DFT results

CsSnTe2S (P1) by r2SCAN meta-GGA (remark: doubtful: the cell and its end members may not have kept one structure) → CsSnS3–CsSnTe3 mixing energy (P-1 endmembers as reference) 13.43 meV atom⁻¹